Computed values

GaAlAs2 (P-4m2) at a substitutional Be doping level of 1.4×10²¹/cm³ (12.5% of Al positions), chemically ordered alloy, periodic neutral impurities, r2SCAN lattice of the undoped host, spin-orbit coupling neglected by TASK on r²SCAN geometries (remark: the same calculation in HSE06 missed its lab check) => c-axis optical mass m*_opt (undoped host, rigid bands, same hole concentration) 0.503 m0, optical effective mass perpendicular to the c axis of the undoped host in the rigid-band approximation at the same hole concentration 0.503 m0
rhombohedral (R3m) InGaZnO4 in which 4% of the Ga is replaced by Ge ([Ge] = 4.9×10²⁰ cm⁻³), periodically doped crystal, Ga and Zn segregated by layer, neutral dopants, cell held at the pristine r2SCAN size and shape, no spin-orbit interaction by r2SCAN (remark: the same calculation in HSE06 missed its lab check) => c-axis optical effective mass of the undoped host at the same electron density in the rigid-band approximation 0.355 m0, in-plane (⊥ c) electron optical mass for the rigid-band host at equal carrier concentration 0.354 m0
N-site-doped InN (P63mc, [S]/([S]+[N]) = 6.25%, N_S = 2.0×10²¹ cm⁻³), neutral dopants in a periodic supercell, undoped r2SCAN lattice parameters, without SOC by LAK on r²SCAN geometries (remark: the same calculation in HSE06 missed its lab check) => c-axis optical effective mass of the undoped host at the same electron density in the rigid-band approximation 0.532 m0, in-plane (⊥ c) electron optical mass for the rigid-band host at equal carrier concentration 0.569 m0
GaAlAs2 (P-4m2) with Be on 3.12% of the Ga sites (3.4×10²⁰ cm⁻³), ordered alloy, periodic array of neutral dopants, at the undoped r2SCAN lattice, no spin-orbit coupling by LAK on r²SCAN geometries (remark: the same calculation in HSE06 missed its lab check) => c-axis optical mass m*_opt (undoped host, rigid bands, same hole concentration) 0.482 m0, optical effective mass perpendicular to the c axis of the undoped host in the rigid-band approximation at the same hole concentration 0.484 m0